PBEsol predicts that a Re substitutional on Mn (Re_Mn) in orthorhombic Mn2Ca3O7 (No. 36) (on 1 of 8 sublattice sites) (remark: not the ground state; doubtful: the moment doesn't fit the electron count, so bands are partly filled on this k-mesh) has a net μ_spin per cell of 20.45 μB and a largest on-site spin moment of 2.581 μB.
HSEsol gives a neutral Cr vacancy (V_Cr) in hollandite Cr4KO8 (26 atoms per supercell) a net μ_spin per cell of 12 μB and a largest on-site spin moment of 1.919 μB.
HSE06 gives NiBF5 (No. 15) a net μ_spin per cell of 8 μB and a largest on-site spin moment of 1.800 μB.
r2SCAN gives a neutral Mg vacancy (site 1 of 2) in Mg2HgZn2S5 (Cm) (30-atom cell) (remark: doubtful: the moment doesn't fit the electron count, so bands are partly filled on this k-mesh) a net μ_spin per cell of 1.101 μB and a largest on-site spin moment of 0.233 μB.
vdW-DF-C09 gives a Sb substitutional on S (Sb_S) (site 1 of 2) in a sheet of TiS2I2 (on 1 of 12 sublattice sites) a net μ_spin per cell of 1 μB and a largest on-site spin moment of 0.318 μB.
LDA predicts that a Co substitutional on Hg (Co_Hg) in tiemannite (HgSe) (on 1 of 27 sublattice sites) (remark: doubtful: the moment doesn't fit the electron count, so bands are partly filled on this k-mesh) has a net μ_spin per cell of 2.831 μB and a largest on-site spin moment of 2.208 μB.
MS0 gives neutral Hg on the S site (Hg_S) (site 1 of 4) in HgCd6S4Se3 (No. 160) (42 atoms per supercell) (remark: doubtful) a net μ_spin per cell of 0.222 μB and a largest on-site spin moment of 0.028 μB.
r²SCAN+rVV10 gives the neutral H interstitial (H_i) in ordered Sn0.0625Ge0.875Si0.0625 (No. 160) (48 atoms per supercell) (remark: doubtful) a net μ_spin per cell of 0.492 μB and a largest on-site spin moment of 0.021 μB.
r2SCAN gives an In substitutional on Ga (In_Ga) in AlGaNiO4 (No. 74) (on 1 of 4 sublattice sites) (remark: not the ground state) a net μ_spin per cell of 8 μB and a largest on-site spin moment of 1.660 μB.
r²SCAN+rVV10 predicts that the neutral H interstitial (H_i) in Hf2BiNaO6 (No. 146) (40 atoms per supercell) has a net μ_spin per cell of 1 μB and a largest on-site spin moment of 0.206 μB.
PBEsol+SOC predicts that a Ta substitutional on Ga (Ta_Ga) in chalcopyrite GaCuS2 (No. 122) (on 1 of 8 sublattice sites) (remark: doubtful: the moment doesn't fit the electron count, so bands are partly filled on this k-mesh) has a net μ_spin per cell of 1.89 μB, a largest on-site spin moment of 1.024 μB and a maximum absolute local orbital moment of 0.171 μB.
PBEsol+U predicts that a neutral O vacancy (V_O) (site 3 of 4) in Pb2UTeO8 (No. 14) (24 atoms per supercell) has a net μ_spin per cell of 2 μB and a largest on-site spin moment of 0.821 μB.